DFT results

We ran DFT (PBEsol) on Ce-alloyed polar Pca2₁ HfO2 with Ce on 12.5% of cation sites ((111) film at -2% biaxial strain, one quasi-random Hf28Ce4O64 cell, single domain, axis 1 the long one and 3 along the polarization as counted from fluorite) (remark: not checked against measurements) and found that its elastic stiffness coefficient c44 (Voigt notation) is 85 GPa, its elastic stiffness coefficient c55 (Voigt notation) is 86 GPa and its elastic stiffness coefficient c66 (Voigt notation) is 123 GPa.
When a surface Al atom (bonded to 6 Ni and 4 Al, and to C of the adsorbate; 0.1 Å above the adsorbate-free surface's top heavy atom; one of 2 alike) beside intact adsorbed thiophene on clean NiAl(110) surface (coverage 1.08 per nm²) is calculated with r²SCAN ΔSCF on r²SCAN+rVV10 geometries (remark: its lab check passed, but had no case like this), the Al 2p3/2 CLS relative to the substrate component is 0.06 eV, the initial-state Al 2p3/2 chemical shift referenced to the substrate signal is 0.11 eV and the ΔBE_final(Al 2p3/2) vs. substrate peak is -0.05 eV.
When acetylacetone (enol) adsorbed on AlN(0001), with NH2 on three in four of the top Al atoms and NH3 on the rest (coverage 1.00 per nm², intact) is calculated with r²SCAN+rVV10 (remark: the slab has an unscreened polarization field), the net QTAIM charge of the adsorbate is -0.02 e and the vacuum level shift ΔE_vac due to adsorption is -0.18 eV.
We ran rev-vdW-DF2 on the reaction SiCl3CH3* → CH3* + SiCl3* on Si-terminated HfSi(210) (axes b < c < a) (remark: not checked against measurements) and found that its surface reaction energy ΔE, each adsorbate in its own cell is -0.69 eV.
We ran r²SCAN+rVV10//rev-vdW-DF2 on CF2 adsorbed on the Co(0001) surface (remark: the same calculation in rev-vdW-DF2 missed its lab check) and found that its formation energy referenced to gas-phase HF, CH4 and H2 is 2.52 eV.
When gaseous Mn(OH)(CO)3 (name: tricarbonyl(hydroxo)manganese) is calculated with ωB97M-V//ωB97X-D3(BJ), the cation relaxation energy (E_relaxed − E_neutral geometry) is -1.77 eV and the negative-ion energy change on relaxing from the neutral's geometry is -0.49 eV.
When diffusion of the Si self-interstitial along the coincidence interface of tetragonal MoSi2(110) with Ti-terminated TiN(111) (matched at 4:9 surface cells, rotated by 0.1°, TiN strained by 0.9% and 0.6%) is calculated with RPBE (remark: the same calculation in r2SCAN missed its lab check; an idealized interface; may depend on the cell's width), the diffusion barrier along [-111] is 1.11 eV, the E_m (in-plane, ⊥ [-111]) is 1.11 eV, the minimum migration barrier over directions, relative to the bulk value is 0.73 eV and the migration barrier in the easiest direction minus the bulk's, plus the segregation energy is -1.47 eV.
We ran a collision-limit estimate on ωB97M(2)//PBE0-D3(BJ) on the gas-phase reaction SiF3(OiPr) → SiF3 + OiPr (remark: not checked against measurements) and found that its log10 k_∞ (s⁻¹), upper bound, 200 °C is -39.6, its log10 k_∞ (s⁻¹), upper bound, 300 °C is -29.3 and its log10 k_∞ (s⁻¹), upper bound, 400 °C is -22.1.
We ran HSE06-D3(BJ)//r²SCAN+rVV10 on (cyclopentadienyl)tris(dimethylamido)hafnium adsorbed on a full inhibitor layer of pivalic acid (bound by tBuCOOH + OH* → C5H9O2* + H2O; 3.3 per nm²), less one molecule per cell, on amorphous HfO2 with 6.7 OH per nm² (1.19 nm² cell) (remark: not checked against measurements; one patch of a glass that a learned potential made) and found that its energy change on adsorption of the intact molecule (negative if bound) is -1.16 eV.
We ran ωB97M-V/C-PCM//B3LYP-D4 on the aqueous scission of the silicon–oxygen bond in Si(OH)3-OSi(OH)3 (a molecular model for SiO2) by HF in the presence of H3O⁺ (3 further explicit waters, etchant at 1 mol/L, its parts already together, associative path) (remark: this method missed its lab check) and found that its Gibbs free energy barrier at 25 °C (largest rise from the reactants or any preceding minimum) is 54.9 kJ/mol and its log10 of the reaction rate per bond in 1/s from the Eyring equation at 25 °C with the preassociated etchant complex at 1 M is 3.2.
When an intermediate in the gas-phase ligand metathesis AlF3 + AlH3 → AlHF2 + AlH2F (singlet, with both the old and the new bonds) is calculated with PBE0-D3(BJ)//ωB97X-D3(BJ) (remark: not checked against measurements), the ΔH_298 with respect to the isolated reactants is -164.8 kJ/mol.
We ran PBEsol + Landauer transport on substitutional Ni on the Mo site at the (112)[1-10] symmetric tilt grain boundary of C11b MoSi2 (4.89 solute atoms per nm²) (remark: the same calculation in r2SCAN missed its lab check on pure metals' clean boundaries; the solute changed the boundary's structure; may not be converged; sensitive to the cell, as the crystal has few channels) and found that its added area-specific resistance vs. the undoped boundary is 29.2 fΩ m², its ASR (area-specific resistance) is 42.9 fΩ m², its mean electron reflection probability is 86.1 % and its Landauer–Büttiker conductance per unit area is 0.02008 ×10¹⁵ S/m².
We ran HSE06-D3(BJ)//r²SCAN+rVV10 on the reaction Ag* + SMe2(g) → Ag(SMe2)* at a top Ag atom (originally bonded to 4 Cl) on AgCl (100) surface (1.81 nm² cell) (remark: not checked against measurements; the whole slab distorted, so it may not be the real surface) and found that its energy change on ligand uptake is -0.99 eV.
When an O atom (bonded to 1 Ga and 3 Zn; 3.10 Å from the defect) at an O vacancy (charge +2; the missing O was bonded to 1 In, 1 Ga and 1 Zn; nearest metals Zn at 2.4 Å, In at 2.5 Å, Ga at 2.7 Å, Zn at 3.0 Å and In at 3.2 Å) in amorphous InGaZnO4 of low density (5.53 g/cm³) is calculated with LAK on r²SCAN geometries (remark: such values missed their lab check; a learned potential made the glass), the C_Q(¹⁷O) is -2.26 MHz.
When Bi on Si's site in GeSi3 (P-4m2) (an ordered alloy, on the 2g site with 2 Si + 2 Ge neighbours at a mean 2.38 Å) is calculated with r²SCAN with HSE06 band edges + a hydrogenic model with r²SCAN's band mass (remark: spin-orbit coupling matters here, and is left out; this method missed its lab check), the donor level (1+/0) above E_v is 0.90 eV and the donor level (1+/0) below E_c is 0.03 eV.
When nitrogen on the oxygen site in rhombohedral perovskite LaAlO3 (charge +3) is calculated with r2SCAN meta-GGA, the ⟨q_Bader⟩ over 2 O atoms at 2.8 Å from the defect centre is -1.57 e, the net atomic charge from Bader analysis for one O atom 2.9 Å from the center of the defect is -1.56 e, the net atomic charge from Bader analysis for one O atom 3.0 Å from the center of the defect is -1.56 e, the ⟨q_Bader⟩ over 2 O atoms at 3.2 Å from the defect centre is -1.56 e, the net atomic charge from Bader analysis for one La atom 3.2 Å from the center of the defect is 2.17 e and the net atomic charge from Bader analysis for one La atom 3.3 Å from the center of the defect is 2.15 e.
We ran B2GP-PLYP-D3(BJ)//ωB97X-D3(BJ) on the gas-phase dissociation BeMe2 → BeMe + CH3 (remark: not checked against measurements) and found that its bond cleavage energy at 0 K is 3.88 eV.
When a C atom (bonded to 2 N and C; one of 2 alike) of gaseous bis(N,N'-diisopropylacetamidinato)magnesium (Mg(iPr-amd)2) (isolated molecule) is calculated with RPBE ΔSCF on r²SCAN+rVV10 geometries (remark: its lab check passed, but lacked some of these elements), the C 1s XPS binding energy on the vacuum scale with single-line experimental calibration is 291.39 eV and the shift in C 1s core ionisation energy relative to carbon attached to 4 H in CH4 gas is 0.55 eV.
We ran RPBE//rev-vdW-DF2 on Al(CH3)3 adsorbed on the Mo(111) surface (remark: the same calculation in rev-vdW-DF2 missed its lab check; some starts fell apart, so it may be short-lived) and found that its E_ads (negative if bound) is -1.87 eV and its E_form (ref. Al(s), CH4(g), H2(g)) is 0.24 eV.
We ran rev-vdW-DF2 on the reaction CHCCHCHC* → CHCCH* + CHC* on Cu(111) (remark: not checked against measurements) and found that its surface reaction energy ΔE, each adsorbate in its own cell is 1.08 eV.
We ran r²SCAN+rVV10 on rescaled rev-vdW-DF2 geometries on Ga in place of one Ta atom 4.0 Å below the Al-terminated Al3Ta(110) surface (Ga relaxes off the site) (remark: the same calculation in rev-vdW-DF2 missed its lab check on pure metals) and found that its E_subst for Ga replacing Ta, with μ(Ga) = E(GaH3, gas) − (3/2)E(H2, gas) and μ(Ta) = E(solid Ta) per atom is 0.83 eV.
When AlH(CH3)Br* on Al-terminated Al3Ti(110) is calculated with rev-vdW-DF2, the nearest-neighbour distance from adsorbate Al to surface Al is 2.70 Å, the nearest-neighbour Al_ads–Ti_surf distance is 2.79 Å, the nearest-neighbour Br_ads–Al_surf distance is 2.54 Å, the nearest-neighbour H_ads–Al_surf distance is 1.74 Å, the length of the Al–Br bond in the adsorbed state is 2.58 Å and the length of the Al–C bond in the adsorbed state is 1.98 Å.
When a Zn atom (bonded to 4 O; 2.87 Å from the defect) at an O vacancy (charge +2; the missing O was bonded to 3 In and 1 Zn; nearest metals In at 2.2 Å, In at 2.2 Å, In at 2.4 Å, Zn at 2.9 Å and In at 3.6 Å) in amorphous mixed oxide of indium, gallium and zinc in the atomic proportions 2:1:1 is calculated with r2SCAN meta-GGA (remark: not checked against measurements; a learned potential made the glass; includes a lasting rearrangement of the glass; without the cell's charged background, about 0.2 eV higher per unit of positive charge; with the core hole its sign may differ), the initial-state contribution to the Zn 1s binding energy shift from the average over Zn atoms in the defect-free film is 0.36 eV and the ΔE_B(Zn 1s, initial state) with respect to the same site in the defect-free cell is 0.47 eV.
We ran PBE0-D3(BJ) on r²SCAN+rVV10 geometries on one Xe atom in hydrogenated a-C containing 36 atom % H (C96H54 supercell) (remark: not checked against measurements; the glass is a bond-switching model; in some cells the gas is partly an ion, which semilocal DFT favours) and found that its median permeation barrier over 5 cells (highest point on the lowest-barrier path through the glass, relative to the free gas) is 4.03 eV and its activation energy for diffusion, from the most stable site to the top of the easiest path through the glass (median of 5 cells) is 3.95 eV.
When a Zn atom (bonded to 3 O; to 4 O without the defect; 3.23 Å from the defect) at an O vacancy (charge 0; the missing O was bonded to 1 In, 1 Ga and 2 Zn; nearest metals Zn at 1.6 Å, In at 1.9 Å, Zn at 2.3 Å, Ga at 2.5 Å and Zn at 3.2 Å) in amorphous In-Ga-Zn oxide (In:Ga:Zn = 1:1:2) is calculated with LAK on r²SCAN geometries (remark: such values missed their lab check; a learned potential made the glass; it may ionize in a larger cell; includes a lasting rearrangement of the glass), the ⁶⁷Zn quadrupole coupling constant (C_Q) is 52.1 MHz.
We ran LAK on r²SCAN geometries on an O atom (bonded to 3 In at 2.08 to 2.22 Å) in amorphous In2O3 (a-In2O3) (defect-free, quenched sample 3) (remark: such values missed their lab check; a learned potential made the glass) and found that its C_Q(¹⁷O) is 5.11 MHz.
We ran harmonic transition-state theory on optB88-vdW//rev-vdW-DF2 on *CF3C(O)O → *CF3CO + *O over Ru(0001) (remark: the same calculation in rev-vdW-DF2 missed its lab check on barriers) and found that its 200 °C forward rate constant, log10(k/s⁻¹) is 5.1, its 300 °C forward rate constant, log10(k/s⁻¹) is 6.4, its 400 °C forward rate constant, log10(k/s⁻¹) is 7.4 and its log10 of the reverse rate coefficient in s⁻¹ per surface site at 300 °C, for unit coverages of the reacting species is 2.5.
We ran CCSD(T)//ωB97X-D3(BJ) on the gas-phase ion-pair dissociation e⁻ + MgH2 → MgH⁺ + H⁻ + e⁻ (remark: not checked against measurements) and found that its thermodynamic energy threshold E_thr at 0 K is 9.19 eV.
When HfCl4 adsorbed on amorphous Si3N4 with 4.3 F and 4.3 NH per nm² (coverage 0.86 per nm², intact) is calculated with r²SCAN+rVV10 (remark: one small patch, and a learned potential made the glass; the surface is metastable, as it has a lower form), the net QTAIM charge of the adsorbate is -0.06 e and the vacuum level shift ΔE_vac due to adsorption is 1.22 eV.
We ran r²SCAN+rVV10 on a free-standing α-Ga2O3(01-12) slab (corundum, R-3c) with 10 cation layers (indexed on a 5.0 × 5.0 × 13.4 Å cell, bare) (remark: not checked against measurements; the k-mesh can miss a band edge) and found that its two-surface average ionization energy (IE) is 6.96 eV, its χ (mean of both faces) is 4.01 eV and its calculated electronic band gap (counting any surface states) is 2.96 eV.
When the reaction RuCp2 → C10H9Ru* + H* (by C-H scission, with the H going to the surface's N; RuCp2 = bis(cyclopentadienyl)ruthenium) at a full inhibitor layer of butanal (bound by butanal → C4H7O* + ½ H2; 5.6 per nm²), less one molecule per cell, on bare TiN(100) (1.78 nm² cell) is calculated with r²SCAN+rVV10 (remark: a spectator ligand has slipped on or left its metal; an unconfirmed saddle), the reacting H···N separation at the transition state is 1.14 Å, the reacting C···H separation at the transition state is 1.59 Å and the reacting C···Ti separation at the transition state is 2.33 Å.
When the oxygen vacancy in cubic Y2O3 (charge +1, spin 1/2, about C1 symmetry, nucleus: Y with 5 O at 2.16 to 2.29 Å, 3.71 Å from the atom with the most spin) is calculated with HSE06 hybrid DFT (remark: hardly checked against measurements for such a metal; the orbital term is left out, and may be large; the isotropic part lacks core polarization), the isotropic HFCC of ⁸⁹Y is -23.3 MHz and the ⁸⁹Y uniaxial hyperfine constant (A∥ − a_iso)/2 is -4.16 MHz.